{"formula": "BeAl2SiAs4", "sg": "I-42m", "xc": "PET-OMat-S (machine-learned potential)", "polycrystalline shear modulus in the Voigt-Reuss-Hill approximation [GPa]": 46.99, "Hill Young's modulus E_H [GPa]": 115.3, "elastic tensor component C11 [GPa]": 112.7, "elastic tensor component C12 [GPa]": 46.16, "elastic tensor component C13 [GPa]": 48.92, "elastic tensor component C33 [GPa]": 119.3}
{"formula": "orthorhombic Zn3Se2Te", "sg": "Imm2, orthorhombic", "xc": "SevenNet-l3i5+D3(BJ) (machine-learned potential)", "polycrystalline shear modulus in the Voigt-Reuss-Hill approximation [GPa]": 18.40, "Hill Young's modulus E_H [GPa]": 50.08, "Poisson's ratio (Hill)": 0.361, "longitudinal sound speed in the polycrystalline material [km/s]": 3.940, "aggregate shear-wave velocity V_S [km/s]": 1.837, "Θ_D (elastic) [K]": 212.2}
{"formula": "monoclinic Ti4MoWAl6", "sg": "C2/m, monoclinic", "xc": "EAM (force field)", "polycrystalline shear modulus in the Voigt-Reuss-Hill approximation [GPa]": 16.27, "Hill Young's modulus E_H [GPa]": 45.43, "Poisson's ratio (Hill)": 0.396, "longitudinal sound speed in the polycrystalline material [km/s]": 4.332, "aggregate shear-wave velocity V_S [km/s]": 1.799, "Θ_D (elastic) [K]": 233.7}
{"formula": "monoclinic MgV2Cl6", "sg": "C2/m, monoclinic", "xc": "rVV10", "remark": "not the ground state", "polycrystalline shear modulus in the Voigt-Reuss-Hill approximation [GPa]": 14.76, "Hill Young's modulus E_H [GPa]": 37.57, "maximum atom-resolved spin moment [μ_B]": 2.581, "Poisson's ratio (Hill)": 0.273}
{"formula": "tetragonal B7N4P3", "sg": "I-4m2, tetragonal", "xc": "PBEsol", "polycrystalline shear modulus in the Voigt-Reuss-Hill approximation [GPa]": 227.8, "Hill Young's modulus E_H [GPa]": 526.2, "elastic tensor component C11 [GPa]": 563.8, "elastic tensor component C12 [GPa]": 58.82, "elastic tensor component C13 [GPa]": 132.8}
{"formula": "trigonal Bi2STeI2", "sg": "P3m1, trigonal", "xc": "PET-MAD-S 1.6+D3(BJ) (machine-learned potential)", "polycrystalline shear modulus in the Voigt-Reuss-Hill approximation [GPa]": 11.01, "Hill Young's modulus E_H [GPa]": 27.95, "elastic tensor component C11 [GPa]": 48.70, "elastic tensor component C12 [GPa]": 19.06, "elastic tensor component C13 [GPa]": 10.37, "elastic tensor component C33 [GPa]": 22.32}
{"formula": "tetragonal CsNaHgSe2", "sg": "I-4m2, tetragonal", "xc": "PET-OMat-S+D3(BJ) (machine-learned potential)", "polycrystalline shear modulus in the Voigt-Reuss-Hill approximation [GPa]": 12.38, "Hill Young's modulus E_H [GPa]": 31.19, "elastic tensor component C11 [GPa]": 46.25, "elastic tensor component C12 [GPa]": 12.08, "elastic tensor component C13 [GPa]": 12.91, "elastic tensor component C33 [GPa]": 29.90}
{"formula": "CuAlS2", "sg": "C2", "xc": "PBEsol", "polycrystalline shear modulus in the Voigt-Reuss-Hill approximation [GPa]": 14.42, "Hill Young's modulus E_H [GPa]": 37.43, "Poisson's ratio (Hill)": 0.298, "longitudinal sound speed in the polycrystalline material [km/s]": 3.966, "aggregate shear-wave velocity V_S [km/s]": 2.128}